Simulation summary

Crystal & Space group & System & Theory & Remark & Surface energy per unit area [J/m²] & measured \\
\hline
SnGeO4 & P21/c & (001) surface, 5.1 Å film & GGA-PBE & - & 1.14 & - \\
khatyrkite (Al$_{2}$Cu) & - & (101)-oriented surface, 9.5 Å thick & LDA & doubtful: it includes the strain energy of another functional's geometry & 1.38 & - \\
BaGa$_{2}$As$_{2}$(010) slab & P2$_{1}$/c & 19.7 Å thick & GGA-PBEsol & - & 0.83 & - \\
rocksalt KCl(001) slab & - & 12.4 Å thick & LDA & - & 0.20 & surface energy = 0.11 J/m² (single crystal, (001) face, 298 K, in air, cleavage) \\
PtNiGeSi(010) slab & Pmn2$_{1}$ & 10.8 Å thick & r²SCAN & - & 1.56 & - \\
ZnWO4 & P2/c & (001) surface, 7.4 Å film & LDA & doubtful: it includes the strain energy of another functional's geometry & 1.61 & - \\
ordered Ga$_{0.5}$Al$_{0.5}$N(11-20) slab & P3m1 & 4.7 Å thick & PBE+D3(BJ) & doubtful: it includes the strain energy of another functional's geometry & 2.47 & - \\
Ni$_{2}$Cu$_{3}$(10-11) slab & R-3m & 6.5 Å thick & PET-OMat-S (machine-learned potential) & - & 2.02 & - \\
TlGaAlP$_{3}$(010) slab & Imm2 & 8.0 Å thick & GGA-PBE & - & 0.63 & - \\
ordered Sr$_{0.2}$Ca$_{0.8}$S(11-20) slab & R-3m & 6.1 Å thick & SevenNet-l3i5 (machine-learned potential) & - & 0.95 & - \\
InAl$_{2}$AsSb$_{2}$(010) slab & Cm & 4.4 Å thick & GGA-PBE & - & 0.40 & - \\
VMoN2 & P-3m1 & (10-10) surface, 4.8 Å film & GGA-PBE & doubtful: it includes the strain energy of another functional's geometry & 1.99 & - \\
ordered W$_{0.5}$Mo$_{0.5}$(110) slab & P4/mmm & 4.5 Å thick & WC & doubtful: it includes the strain energy of another functional's geometry & 3.28 & - \\
cinnabar HgTe(10-10) slab & - & 13.0 Å thick & SevenNet-0 (machine-learned potential) & - & 0.01 & - \\
TaMo3N4 & P-3m1 & (10-10) surface, 12.3 Å film & r²SCAN & - & 2.25 & - \\
rock-salt ZnO & Fm-3m & (001) surface, 8.7 Å film & PET-OMAD-S (machine-learned potential) & - & 0.69 & - \\
WTiO$_{4}$(001) slab & P2$_{1}$/c & 7.5 Å thick & GGA-PBE & - & 1.14 & - \\
ordered Ga$_{0.8}$Al$_{0.2}$P$_{0.2}$As$_{0.8}$(100) slab & Imm2 & 4.0 Å thick & GGA-PBEsol & - & 0.62 & - \\
α-CsReO4 & I41/amd & (001) surface, 14.7 Å film & LDA & doubtful: it includes the strain energy of another functional's geometry & 0.19 & - \\
MgAg$_{2}$Al(110) slab & Fm-3m & 6.9 Å thick & GGA-PBE & - & 0.80 & - \\
AgAlSSe(010) slab & Cc & 12.5 Å thick & PET-OMAD-S+D3(BJ) (machine-learned potential) & - & 0.68 & - \\
Cs$_{2}$SnI$_{6}$(111) slab & Fm-3m & 20.9 Å thick & MACE-MPA-0 (machine-learned potential) & - & 0.04 & - \\
D023 ZrAl$_{3}$(100) slab & I4/mmm & 10.0 Å thick & SevenNet-l3i5 (machine-learned potential) & - & 1.48 & - \\
Nb4C3 & R-3m & (11-20) surface, 4.7 Å film & PET-OMAD-S (machine-learned potential) & - & 3.17 & - \\
TiO$_{2}$(B) & - & (100)-oriented surface, 11.8 Å thick & SevenNet-0 (machine-learned potential) & - & 0.69 & TiO2 (rutile, P42/mnm): mean surface energy = 2.2 J/m² (calorimetry) \\
Sr$_{2}$TiSnO$_{6}$(100) slab & I4/m & 5.6 Å thick & PBEsol+U & doubtful: it includes the strain energy of another functional's geometry & 1.18 & - \\
rhombohedral Bi(11-20) slab & R-3m & 11.3 Å thick & LDA & - & 0.54 & Bi (phase not stated): mean surface energy = 0.5 J/m² (513 K) \\
Ti$_{2}$NO(11-20) slab & R-3m & 4.5 Å thick & GGA-PBE & doubtful: it includes the strain energy of another functional's geometry & 2.27 & - \\
PtCu$_{4}$(001) slab & Immm & 13.2 Å thick & GGA-PBE & - & 1.64 & - \\
LaCo2GeSi & I4mm & (100) surface, 8.0 Å film & PET-OMAD-S (machine-learned potential) & - & 1.53 & - \\
WPt & P4/mmm & (110) surface, 11.6 Å film & PET-MAD-S 1.6 (machine-learned potential) & - & 3.05 & - \\
face-centered cubic Co(110) slab & - & 10.0 Å thick & EAM (force field) & - & 2.59 & Co (Fm-3m): mean surface energy = 2.282 J/m² (high temperature, near melting point) \\